{"formula": "ScCa4Te5", "sg": "I4/mmm, tetragonal", "xc": "r2SCAN+rVV10", "perceptual lightness L*": 54, "a* value": -2, "CIE b*": -10, "C*ab": 10}
{"formula": "Zn2RhGe2", "sg": "C2/m, monoclinic", "xc": "r2SCAN meta-GGA", "perceptual lightness L*": 82, "a* value": 1, "CIE b*": 3, "C*ab": 3}
{"formula": "Cd8Sr3Ge4", "sg": "I4/mmm, tetragonal", "xc": "r2SCAN meta-GGA", "perceptual lightness L*": 76, "a* value": -1, "CIE b*": -4, "C*ab": 4}
{"formula": "ordered TaGa1.5Al1.5", "sg": "P-4m2, tetragonal", "xc": "r2SCAN meta-GGA", "perceptual lightness L*": 78, "a* value": 1, "CIE b*": -2, "C*ab": 3}
{"formula": "CuPt2Sc", "sg": "I4/mmm, tetragonal", "xc": "r2SCAN meta-GGA", "perceptual lightness L*": 80, "a* value": 2, "CIE b*": 2, "C*ab": 3}
{"formula": "Au4AgMg5", "sg": "P4/mmm, tetragonal", "xc": "r2SCAN meta-GGA", "perceptual lightness L*": 94, "a* value": -1, "CIE b*": 0.00, "C*ab": 1}
{"formula": "AlZn2La8", "sg": "C2/m, monoclinic", "xc": "r2SCAN meta-GGA", "perceptual lightness L*": 86, "a* value": -1, "CIE b*": 2, "C*ab": 2}
{"formula": "Al3AgNi2", "sg": "P4/mmm, tetragonal", "xc": "r2SCAN meta-GGA", "perceptual lightness L*": 75, "a* value": 2, "CIE b*": -6, "C*ab": 6}